Ag at the Σ11 (113)[1-10] symmetric tilt grain boundary of fcc Ir, solute concentration at the boundary of 1 atom/0.86 nm² / r2SCAN (remark: not checked against measurements) / free-surface segregation energy, ΔE_seg^FS, relative to substitutional solute in bulk Ir, with the solute where cleavage leaves it (negative = segregation favored): -1.79 eV